DFT results

formula, space group, system, theory, remark, result
Mn₂GeBr₆, No. 162, "P-31m chemical order, 67% hetero-pairs", PBEsol+SOC, -, "largest spin moment on one atom 4.397 μB; largest orbital moment on one atom, in size 0.012 μB"
WMnMg₂O₆, No. 14, ferromagnetic (001) planes stacked antiferromagnetically, r2SCAN meta-GGA, -, largest spin moment on one atom 4.421 μB; energy relative to the ferromagnetic start -6.59 meV per Mn atom
monoclinic NbDyO₄, -, -, DFT (PBEsol), -, largest spin moment on one atom 4.860 μB
In₄Al₄Cr₃, No. 8, -, HSE06 hybrid DFT, not the ground state, largest spin moment on one atom 3.944 μB